At the r2SCAN level, an O atom (bonded to 1 In, 1 Ga and 1 Zn; 2.58 Å from the defect) at interstitial H (charge -1; as a hydroxyl; nearest metals Zn at 2.5 Å, In at 2.6 Å, Zn at 2.6 Å, In at 3.0 Å and Zn at 3.0 Å) in a-InGaZnO4 (low density, 4.75 g/cc) (remark: such values missed their lab check; a learned potential made the glass; it may ionize in a larger cell; metals trap two of the electrons, and in HSE06 such forms are almost never as stable as charge +1) shows a ¹⁷O C_Q of 4.54 MHz and an asymmetry parameter of the nuclear quadrupole interaction of 0.56.